{"formula": "Mo3I8", "sg": "P21/c", "case": "(11-1) surface", "xc": "r2SCAN+rVV10", "surface formation energy [J/m^2]": 0.22}
{"formula": "Mg(IO3)2", "sg": "P3", "case": "scheme: MBD-FI, parts: layers", "xc": "HSE06 without dispersion (on r2SCAN+rVV10's structures)", "exfoliation energy (HSE06, no vdW correction) [meV/Å²]": 35.7}
{"formula": "GaSiO3", "sg": "P-31m", "xc": "r2SCAN meta-GGA", "mass per unit volume [g/cm^3]": 4.24, "E_hull (compound itself excluded from the hull) [meV atom⁻¹]": 59, "E_coh [eV atom⁻¹]": 5.67}
{"formula": "Sb16Se21S3", "sg": "P-1", "case": "Sn substitutional on Se (Sn_Se)", "xc": "r2SCAN+rVV10, against HSE06's band edges", "EC − ED [eV]": 0.80, "acceptor CTL w.r.t. VBM [eV]": 1.10, "deepest defect level measured from the nearest band edge [eV]": 0.68, "defect luminescence band maximum [eV]": 0.63, "classical capture barrier [eV]": 0.31}